First-principles data

## triclinic NiSe6IBr in #1
LDA results
mixing enthalpy with respect to P-1 NiSe6Br2 and P-1 NiSe6I2: 1.989 meV atom⁻¹